## gaseous TiCp(OH)3, name: (cyclopentadienyl)trihydroxotitanium
ωB97M-V//ωB97X-D3(BJ) results
Ti 3d character of the added electron's orbital in the geometry-optimised anion: 82 %
O 2p character of the added electron's orbital in the geometry-optimised anion: 5 %
excess-electron orbital weight outside the occupied free-atom shells (relaxed anion): 7 %
rms radius of the anion orbital holding the extra electron after geometry relaxation: 1.2 Å

## gaseous TiCl(NH2)3, name: triamidochlorotitanium
ωB97M-V//ωB97X-D3(BJ) results
Ti 3d character of the added electron's orbital in the geometry-optimised anion: 83 %
H 1s character of the added electron's orbital in the geometry-optimised anion: 6 %
Cl 3p character of the added electron's orbital in the geometry-optimised anion: 4 %
excess-electron orbital weight outside the occupied free-atom shells (relaxed anion): 6 %
rms radius of the anion orbital holding the extra electron after geometry relaxation: 1.2 Å